DFT results

When a (11-1) slab of Ba3Si6O12N2 [No. 8] is calculated with DFT (r2SCAN) (remark: may be polar), the surface energy is 0.97 J/m². We ran DFT (r2SCAN) on Th3CN2 [No. 164] and found that its energy of formation is -1.31 eV per atom. When LiMg2AlV4O8 [I4/mmm] is calculated with r2SCAN+U, the density is 4.49 g/cm³ and the energy above competing phases is 40 meV/atom. We ran hybrid DFT (HSE06) on Na2GaAlO4 (sodium gallium aluminum oxide) [No. 7] and found that its calculated least direct gap is 5.42 eV and its calculated band gap with spin-orbit coupling is 5.26 eV.